Computed values

Task: estimate the HSE result for Cu<sub>Zn</sub>-V<sub>Zn</sub> in wurtzite zinc oxide (charge -1, spin 1, about Cs symmetry, nucleus: Zn with 4 O at 1.95 to 2.03 Å, 3.22 Å from the atom with the most spin, mean of 2 alike) (remark: the isotropic part lacks core polarization).
Answer: ⁶⁷Zn HFC tensor eigenvalue of least magnitude -1.86 MHz, principal component of A(⁶⁷Zn) with the second-largest absolute value -2.51 MHz and largest-magnitude principal value of the ⁶⁷Zn hyperfine tensor -3.43 MHz

Task: estimate the HSE result for Al on Zn's site next to N on O's site in InGaZnO4 in P2/m (Ga and Zn ordered in rows, charge +1, spin 1/2, on the O site with 2 Ga and 2 Zn at a mean 2.03 Å, about Cs symmetry, nucleus: Zn with 4 O at 1.93 to 2.03 Å, 2.55 Å from the atom with the most spin) (remark: the isotropic part lacks core polarization).
Answer: ⁶⁷Zn HFC tensor eigenvalue of least magnitude -11.6 MHz, principal component of A(⁶⁷Zn) with the second-largest absolute value -17.6 MHz and largest-magnitude principal value of the ⁶⁷Zn hyperfine tensor -17.8 MHz

Task: estimate the HSE result for Zn<sub>Si</sub>-Fe<sub>i</sub> in diamond cubic silicon (charge -1, spin 3/2, about C3v symmetry, nucleus: Zn with 4 Si at 2.29 to 2.42 Å and 1 Fe at 2.46 Å, part of the defect, 2.46 Å from the atom with the most spin) (remark: the isotropic part lacks core polarization).
Answer: ⁶⁷Zn HFC tensor eigenvalue of least magnitude -3.01 MHz, principal component of A(⁶⁷Zn) with the second-largest absolute value -3.01 MHz and largest-magnitude principal value of the ⁶⁷Zn hyperfine tensor -4.30 MHz

Q: What does HSE give for the Zn<sub>In</sub> defect in cubic indium oxide (charge +1, spin 1, on the In site with 6 O at a mean 2.19 Å, about C2 symmetry, nucleus: Zn with 4 O at 1.97 to 2.11 Å, part of the defect, 2.6 Å from the atom with the most spin) (remark: a lower, rearranged state exists; the isotropic part lacks core polarization)?
A: The ⁶⁷Zn HFC tensor eigenvalue of least magnitude is -19.7 MHz, the principal component of A(⁶⁷Zn) with the second-largest absolute value is -20.3 MHz and the largest-magnitude principal value of the ⁶⁷Zn hyperfine tensor is -22.0 MHz.

Task: estimate the HSE result for Zn on Al's site in alpha-Al2O3 in R-3c (charge +1, spin 1, about C3 symmetry, nucleus: Zn with 6 O at 1.93 to 2.08 Å, part of the defect, 2.08 Å from the atom with the most spin) (remark: the isotropic part lacks core polarization).
Answer: ⁶⁷Zn HFC tensor eigenvalue of least magnitude -66.2 MHz, principal component of A(⁶⁷Zn) with the second-largest absolute value -66.2 MHz and largest-magnitude principal value of the ⁶⁷Zn hyperfine tensor -67.5 MHz

Q: What does HSE give for the Zn<sub>Si</sub> defect in 4H-silicon carbide (4H polytype, charge 0, spin 1, on the hexagonal site of Si, about Cs symmetry, nucleus: Zn with 4 C at 1.96 to 2.12 Å, part of the defect, 2.12 Å from the atom with the most spin) (remark: the isotropic part lacks core polarization)?
A: The ⁶⁷Zn HFC tensor eigenvalue of least magnitude is -38.0 MHz, the principal component of A(⁶⁷Zn) with the second-largest absolute value is -38.3 MHz and the largest-magnitude principal value of the ⁶⁷Zn hyperfine tensor is -56.0 MHz.